Simulation summary

r²SCAN+rVV10 run on P21/c monoclinic phase of Hf0.5Zr0.5O2 with Na dopants at 6.25% of cation sites and charge-neutralizing O vacancies at 4.69% of sites, cell and ions relaxed to zero stress, single Hf15Zr15Na2O61 SQS cell (remark: not checked against measurements) finished: calculated band gap (counting any defect levels) = 4.06 eV